Compound & System & Functional & Nearest surface Ru distance from adsorbate O [Å] & Maximum C–C bond distance in the adsorbate [Å] & Length of the C–O bond in the adsorbed state [Å] \\
\hline
CH$_{2}$CHCHCH$_{2}$-precovered Ru(0001) (2.0 CH$_{2}$CHCHCH$_{2}$ per nm²) with adsorbed CH$_{3}$CH(CH$_{3}$)OH & 1.02 nm² cell & rev-vdW-DF2 & 2.37 & 1.52 & 1.46 \\